DFT results

Within r²SCAN, Sb_Al in alpha-Al2O3 (R-3c, no. 167) (q = +2) is found to have an on-site IFC of Sb (softest axis) of 43.2 eV/Å², an on-site force constant of Sb along the intermediate principal axis of 48.6 eV/Å² and a maximum principal value of the onsite force-constant tensor Φ_ii of the antimony atom of 48.6 eV/Å².

InMe3 adsorbed on TiN(111), with a full layer of O in the places of the next N, and H on one O in three (adsorbed as the whole molecule, 1.08 per square nanometre) was studied in rev-vdW-DF2 (remark: not checked against measurements; an idealized termination), where its adsorbate binding energy E_b (more negative = stronger binding) equals -1.04 eV.

Within harmonic transition-state theory on rev-vdW-DF2, the surface reaction N(CH3)2_ads → CH3NCH2_ads + H_ads on HfN(100), Hf/N termination (remark: this method missed its lab check on barriers; the program warned about an electronic state; the barrier may be too low, as DFT didn't follow the whole path) is found to have a log10 of the forward rate constant in s⁻¹ at 200 °C of 4.2, a log10 of the forward rate constant in s⁻¹ at 300 °C of 5.6, a log10 of the forward rate constant in s⁻¹ at 400 °C of 6.5 and a log10(k_rev/s⁻¹) at 300 °C, per site at unit coverages of 6.5.

a free-standing HfO2 slab (parent phase: polar orthorhombic Pca21, orientation: (100), cation layers: 6) (polar axis [001], Cl-substituted surfaces, 1 O per 25 Å² on each face exchanged for 2 Cl apiece) was studied in r2SCAN+rVV10 (remark: not checked against measurements), where its mean d(cation–Cl) for 1-coordinate Cl at the surface equals 2.39 Å, its average net Bader charge of Cl with 1 cation neighbor at the surface equals -0.64 e, its avg. bond length of surface Cl (CN = 2) equals 2.58 Å, its ⟨q_Bader⟩ of surface Cl_2c equals -0.66 e, its avg. bond length of surface O (CN = 2) equals 1.93 Å and its ⟨q_Bader⟩ of surface O_2c equals -1.24 e.

The reaction SiH2Cl2(g) + Cl* → H* + SiHCl3(g) (exchange with a surface group; the two bonds swap partners) at a surface Ge atom on Ge(111)-Cl surface (1.25 nm² supercell) was studied in r2SCAN+rVV10, where its ZPE correction to the activation barrier, relative to the adsorbed state equals -0.05 eV, its ZPE correction to the transition state energy, referenced to the separated reactants equals -0.04 eV, its zero-point correction to E_ads before reaction equals 0.01 eV and its ZPE correction to the reaction energy, separated reactants → separated products equals -0.01 eV.

Within RPBE//rev-vdW-DF2, the reaction Ta((CH3)3CN)(N(CH3)2)N* → Ta((CH3)3CN)(N(CH3)2)* + N* on N-terminated ε-TaN(10-11) is found to have an activation energy from the adsorbed reactant of 0.97 eV.

An In atom (bonded to 6 O; 3.58 Å from the defect) at an O vacancy (charge 0; the missing O was bonded to 1 In, 1 Ga and 1 Zn; nearest metals Ga at 1.5 Å, Zn at 1.6 Å, In at 2.2 Å, Zn at 3.3 Å and Zn at 3.4 Å) in amorphous oxide with a metal composition of In:Ga:Zn = 2:1:2 was studied in LAK on r2SCAN geometries (remark: such values missed their lab check, which had only other elements; a learned potential made the glass), where its ¹¹⁵In quadrupolar coupling constant C_Q equals -192 MHz.

Within r2SCAN + transition-state theory with a kT/h prefactor, near-interfacial V_O in an amorphous HfO2/InGa3Zn2O8 bilayer, both layers amorphous (2.0 Å into the amorphous HfO2 from interface 1, total charge +1, reaction: H in the O vacancy → the vacancy + H on a nearby anion) (remark: one path at one site in one model; may include a change elsewhere in the stack; not checked against measurements) is found to have a lg(k_f/s⁻¹), ZPE-corrected, at 125 °C of -6.5 and a lg(k_f/s⁻¹), ZPE-corrected, at 400 °C of 1.7.

Within RPBE, a single Cu adatom on Co(0001) with Pt in a quarter of its top layer (remark: the added element's arrangement is assumed) is found to have a minimum adatom–Co distance in the ground-state adsorption geometry of 2.44 Å, a z_ad − z_top(clean) at the lowest-energy site of 1.73 Å, a Bader charge at the lowest-energy site of 0.09 e and an absolute Hirshfeld spin moment of the adatom at its most stable site of 0.08 μB.

Ni_Cu in AlCu (C2/m, no. 12) (4i Wyckoff site of Cu, closest atom Al at a distance of 2.49 Å, unit cell with β = 125°) was studied in r²SCAN (remark: not checked against measurements), where its formation energy relative to the most stable Ni site in the extreme Cu-rich limit, where a native defect has zero formation energy equals 0.05 eV, its formation energy relative to the most stable Ni site in the extreme Al-rich limit, where a native defect has zero formation energy equals 0.05 eV and its formation energy above that of the most favorable Ni site, for chemical potentials at the middle of their allowed range equals 0.05 eV.

Within DLPNO-CCSD(T)/CBS//B3LYP-D4 plus ωB97M-V/SMD solvation, hydrolytic Si–N scission by liquid H2O in a SiF3-N(SiH3)2 cluster representing silicon nitride (microsolvated by 3 additional waters, in pure water, associative channel, not the lowest located) (remark: this method missed its lab check; ωB97M-V's Si-N barriers are far below those from measured etch rates) is found to have a Gibbs free energy of activation ΔG‡ at 25 °C for the greatest climb from the reactants or any previously reached minimum of 45.9 kJ/mol.

An O atom (bonded to 2 Ga and 1 Zn; to 1 In, 2 Ga and 1 Zn without the defect; 2.67 Å from the defect) at interstitial H (charge -1; as a hydroxyl; nearest metals Zn at 2.6 Å, In at 2.7 Å, Ga at 2.7 Å, Zn at 2.8 Å and Ga at 2.9 Å) in amorphous InGaZnO4 with a low mass density of 4.75 g cm⁻³ was studied in r²SCAN (remark: such values missed their lab check; a learned potential made the glass; metals trap two of the electrons, and in HSE06 such forms are almost never as stable as charge +1; includes a lasting rearrangement of the glass), where its ¹⁷O C_Q equals 3.44 MHz and its asymmetry parameter η of the electric field gradient tensor equals 0.84.

The reaction [C2H3O2]* + Hf(NMe2)4 → NMe2* + [C2H3O2]Hf(NMe2)3* (Hf(NMe2)4 = tetrakis(dimethylamido)hafnium) at a full inhibitor layer of acetic acid (bound by AcOH → C2H3O2* + ½ H2; 7.4 per nm²), less one molecule per cell, on bare W(110) (1.48 nm² cell) was studied in r2SCAN+rVV10 (remark: not checked against measurements; from a constrained structure, not a true saddle), where its transition-state level, with the zero of energy at the separated reactants equals 4.46 eV and its energy barrier with respect to the adsorbed state equals 5.00 eV.

Within GGA-PBEsol, wurtzite GaN with Zn on 6.25% of the cation sites and W on 2.08% of the cation sites (stress-free, one quasi-random Ga44Zn3WN48 cell, single domain) (remark: the same calculation in r2SCAN+rVV10 missed its lab check) is found to have a piezoelectric coefficient d33 of 2.9 pm/V, a piezoelectric coefficient d31 of -1.6 pm/V, a piezoelectric coefficient d15 of -3.1 pm/V and a d33,f of a substrate-clamped film along the c axis of 2.10 pm/V.

Cr_i–Ge_Si in Si-I (charge +1, spin 5/2, about C2v symmetry, nucleus: Ge with 4 Si at 2.39 to 2.47 Å and 1 Cr at 2.78 Å, part of the defect, 2.78 Å from the atom with the most spin) was studied in DD-PBE0 on HSE06 geometries, where its spin-up minus spin-down electron count in the atom's Voronoi cell equals 0.055 electrons.

Within optB88-vdW//rev-vdW-DF2, adsorbed SiCl3I on Si-terminated NiSi2(111) (remark: the same calculation in rev-vdW-DF2 missed its lab check on binding energies) is found to have a Gibbs free energy change on adsorption (harmonic) at 200 °C and 10 Pa of 0.66 eV, a Gibbs free energy change on adsorption (harmonic) at 300 °C and 10 Pa of 0.92 eV and a Gibbs free energy change on adsorption (harmonic) at 400 °C and 10 Pa of 1.17 eV.

the transition state for conversion of MoCl5 and HI into MoCl4I and HCl by homogeneous vapor-phase protonolysis (S = 1/2 pathway) was studied in ωB97X-D3(BJ), where its length of the Mo-Cl bond being cleaved equals 2.49 Å, its MBO(Mo–Cl) for the breaking bond equals 0.71, its length of the H-I bond being cleaved equals 1.79 Å, its MBO(H–I) for the breaking bond equals 0.59, its r(Mo–I) for the bond being formed equals 2.89 Å and its Mayer bond order (MBO) of the Mo–I bond being formed equals 0.65.

Within PBE0-D3(BJ)//ωB97X-D3(BJ), gaseous SiFBrI (name: bromofluoroiodosilyl radical) (remark: not checked against measurements) is found to have a vertical ionization energy of 8.84 eV, a vertical electron affinity of 2.01 eV, an adiabatic electron affinity EA_ad of 2.93 eV and an anion VDE of 3.55 eV.

Within r²SCAN, near-interfacial V_O in an amorphous Al2O3/InGaZnO4 bilayer, both layers amorphous (1.2 Å into the amorphous Al2O3 from interface 1, total charge +1, reaction: H in the O vacancy → the vacancy + H on a nearby anion) (remark: one path at one site in one model; the reactants have a lower arrangement; not checked against measurements) is found to have an activation barrier in the forward direction of 1.82 eV.

single Sn adatom on freestanding single-layer h-BN with an N-centred tetravacancy (central N and its three neighbours removed) was studied in r2SCAN+rVV10 (remark: not checked against measurements; the atom falls into the opening, which then holds it; leaving the opening costs more), where its barrier to cross the sheet from its landing position equals 0.00 eV.

Within B2GP-PLYP-D3(BJ)//ωB97X-D3(BJ), the dipolar dissociation (DD) channel e⁻ + GeClI3 → Cl⁻ + [GeI3]⁺ + e⁻ (gas phase) (remark: not checked against measurements) is found to have a 0 K thermochemical threshold energy of 7.48 eV.

Within GGA-PBEsol, AlN (wurtzite), Mg content 25% and Ta content 12.5% of cation sites ((0001) film, equibiaxial strain +2%, one SQS realization (Al30Mg12Ta6N48), single polarization domain) (remark: the same calculation in r2SCAN+rVV10 missed its lab check) is found to have a piezoelectric modulus d33,f of a laterally clamped film along the surface normal of 20.50 pm/V.

Within r2SCAN + SOC, Ru5Mg2B4 (Pbam, no. 55) (at the r2SCAN equilibrium geometry, lattice constants ordered c < a < b) is found to have a Fermi velocity averaged over the Fermi surface of 3.49 ×10⁵ m/s.

Within ωB97M-V/C-PCM//B3LYP-D4, the aqueous cleavage of the Si-O bond of Si(OH)3-OAl(OH)3⁻ (a cluster model of a silicate of Al) by water (extra explicit H2O: 3, medium: pure water, mechanism: associative) (remark: this method missed its lab check; the change with temperature is unreliable; the metal has fewer neighbors than in many solids, so may react far more easily than its film; the metal may hold too few waters; forms with a further bridge, which can be much lower, were left out) is found to have a log10 of the Eyring rate constant per bond (s⁻¹) in pure water at 80 °C of -4.8 and a log10 of the Eyring rate constant per bond (s⁻¹) in pure water at 160 °C of -3.5.